Simulation summary

We ran r²SCAN+rVV10 on K2Cd3Te4 in Pnma and found that its formation energy per atom is -0.80 eV atom⁻¹. We ran r2SCAN on the Co8V5Ti3Li3Si8(100) surface in Pmm2 (ISPIN = 1) and found that its specific surface energy is 2.65 J/m². When Ba8RuTa15O48 in P312 is calculated with r2SCAN, the B0 is 97 GPa. We ran r2SCAN on AlMoSi in Fdd2 and found that its root mean square Fermi velocity is 3.43 10⁵ m/s, its a-axis plasma frequency is 3.45 eV, its b-axis plasma frequency is 3.67 eV and its c-axis plasma energy ħω_p is 2.97 eV. When the Ta16Zn7AgO48(111) surface in Cm is calculated with r2SCAN, the specific surface energy is 1.30 J/m². We ran r²SCAN+rVV10 on the GaLiSe2(100) surface in P41212 and found that its specific surface energy is 0.42 J/m². We ran DD-r²SCANH with spin-orbit coupling on CdAcAsSe in Pmmn and found that its difference between the lowest direct and fundamental band gaps (E_dir − Eg) in DD-r2SCANH is 0.10 eV. When the neutral copper vacancy in Cu2SrO2 in Immm (at the Cu-rich extreme) is calculated with r2SCAN, the defect formation enthalpy ΔHf is 1.22 eV.